| Compound | Space group | Method | Formation energy referenced to the I4/mmm phases of Ta$_2$Ru and Nb$_2$Ru [meV per atom] |
|---|---|---|---|
| ordered Ta$_{1.5}$Nb$_{0.5}$Ru | Amm2, no. 38 | r2SCAN+D3(BJ)-ATM+SOC | -0.357 |